Calculated properties

CsNa(BH4)2 in R-3m, no. 166
functional: r²SCAN
electrons per atom (filled shells, Cs 5p): 6.0
band centre from the valence band top (filled shells, Cs 5p): -5.77 eV
electrons per atom (filled shells, B 2p): 2.8
band centre from the valence band top (filled shells, B 2p): -0.71 eV
electrons per atom (filled shells, H 1s): 1.0
band centre from the valence band top (filled shells, H 1s): -1.88 eV

Sn4SbTe2S in P2/m
functional: r2SCAN+rVV10
electrons per atom (filled shells, Sn 5s): 1.8
band centre from the Fermi level (filled shells, Sn 5s): -6.33 eV
electrons per atom (filled shells, Sn 5p): 2.0
electrons per atom (filled shells, Sb 5s): 1.6
band centre from the Fermi level (filled shells, Sb 5s): -9.33 eV
electrons per atom (filled shells, Sb 5p): 3.5

LaMnGa3 in I-4m2
functional: r²SCAN
electrons per atom (filled shells, Ga 4s): 1.0
band centre from the Fermi level (filled shells, Ga 4s): -6.94 eV
electrons per atom (filled shells, Ga 4p): 2.3
band centre from the Fermi level (filled shells, Ga 4p): -3.00 eV

Hf6P2N in C2/m
functional: r²SCAN
electrons per atom (filled shells, Hf 5d): 3.0
band centre from the Fermi level (filled shells, Hf 5d): -2.33 eV
electrons per atom (filled shells, P 3p): 3.6
band centre from the Fermi level (filled shells, P 3p): -4.47 eV
electrons per atom (filled shells, N 2p): 4.0
band centre from the Fermi level (filled shells, N 2p): -5.33 eV

Y2MgInN in P4/mmm, no. 123
functional: r²SCAN
electrons per atom (filled shells, N 2p): 4.4
band centre from the Fermi level (filled shells, N 2p): -3.81 eV

Ba5Sb9 in Fdd2, no. 43
functional: r2SCAN+rVV10
electrons per atom (filled shells, Ba 5p): 6.0
band centre from the Fermi level (filled shells, Ba 5p): -13.97 eV
electrons per atom (filled shells, Sb 5s): 1.8
band centre from the Fermi level (filled shells, Sb 5s): -9.11 eV
electrons per atom (filled shells, Sb 5p): 3.9
band centre from the Fermi level (filled shells, Sb 5p): -2.38 eV

Rb3AmO4 in P2/c, no. 13
functional: r²SCAN
electrons per atom (filled shells, O 2p): 4.9
band centre from the valence band top (filled shells, O 2p): -2.15 eV

C11H7Br2N5O6 in P-1, no. 2
functional: r2SCAN+rVV10
electrons per atom (filled shells, C 2p): 2.4
band centre from the valence band top (filled shells, C 2p): -5.75 eV
electrons per atom (filled shells, H 1s): 0.5
band centre from the valence band top (filled shells, H 1s): -6.99 eV
electrons per atom (filled shells, O 2p): 4.4
band centre from the valence band top (filled shells, O 2p): -4.28 eV

Hf2TiAu in P4/mmm, no. 123
functional: r²SCAN
electrons per atom (filled shells, Hf 5d): 3.2
band centre from the Fermi level (filled shells, Hf 5d): -1.79 eV
electrons per atom (filled shells, Ti 3d): 2.8
band centre from the Fermi level (filled shells, Ti 3d): -1.18 eV
electrons per atom (filled shells, Au 5d): 9.5
band centre from the Fermi level (filled shells, Au 5d): -5.44 eV

C22H18CuN10O14S4 in P-1, no. 2
functional: r2SCAN+rVV10
electrons per atom (filled shells, Cu 3d): 9.2
band centre from the valence band top (filled shells, Cu 3d): -2.32 eV
electrons per atom (filled shells, C 2p): 2.6
band centre from the valence band top (filled shells, C 2p): -5.17 eV
electrons per atom (filled shells, O 2p): 4.4
band centre from the valence band top (filled shells, O 2p): -3.93 eV

AgAu(CN)4 (silver tetracyanoaurate(III)) in P2/c, no. 13
functional: r²SCAN
electrons per atom (filled shells, N 2p): 3.6
band centre from the valence band top (filled shells, N 2p): -3.50 eV

CrCl3·6H2O in R-3c, no. 167
functional: r2SCAN+U+rVV10
electrons per atom (filled shells, Cl 3p): 5.6
band centre from the valence band top (filled shells, Cl 3p): -0.80 eV

CsTaV2O8 in P21/m
functional: r²SCAN
electrons per atom (filled shells, O 2p): 4.8
band centre from the valence band top (filled shells, O 2p): -2.02 eV

C20H20I3N4O2Re in P-1
functional: r2SCAN+rVV10
electrons per atom (filled shells, N 2p): 3.5
band centre from the valence band top (filled shells, N 2p): -6.11 eV
electrons per atom (filled shells, H 1s): 0.7
band centre from the valence band top (filled shells, H 1s): -6.76 eV
electrons per atom (filled shells, Re 5d): 4.6
band centre from the valence band top (filled shells, Re 5d): -3.58 eV

Ta4Au2CN in P-3m1, no. 164
functional: r²SCAN
electrons per atom (filled shells, N 2p): 4.0
band centre from the Fermi level (filled shells, N 2p): -7.35 eV

BaSbTeO6 in P312, no. 149
functional: r²SCAN
electrons per atom (filled shells, Ba 5p): 5.9
band centre from the Fermi level (filled shells, Ba 5p): -12.74 eV
electrons per atom (filled shells, Sb 5s): 0.7
band centre from the Fermi level (filled shells, Sb 5s): -10.13 eV
electrons per atom (filled shells, Sb 5p): 1.0
band centre from the Fermi level (filled shells, Sb 5p): -6.85 eV